RbKHgF6 [P3m1] by DFT-r2SCAN → size of the spin moment per mercury atom with spin-orbit interaction included 0.57 μ_B, size of the spin moment per fluorine atom with spin-orbit interaction included 0.23 μ_B